OH-terminated amorphous HfO2 (6.7 OH nm⁻²), reaction [C7H8N]* + HfCl4 → Cl* + [C7H8N]HfCl3 at a full inhibitor layer of p-toluidine (bound by toluidine + OH* → C7H8N* + H2O; 4.2 per nm²), 1.19 nm² periodic slab, gas held at 10 Pa; transition-state theory on optB88-vdW//r2SCAN+rVV10 (remark: not checked against measurements; an unconfirmed saddle; one patch of a glass that a learned potential made; with estimated vibrations); log10 of the site-normalized net reaction rate in s⁻¹ at 150 °C, with competing channels neglected: -10.5; log10 of the site-normalized net reaction rate in s⁻¹ at 250 °C, with competing channels neglected: -8.8; log10 of the site-normalized net reaction rate in s⁻¹ at 350 °C, with competing channels neglected: -7.6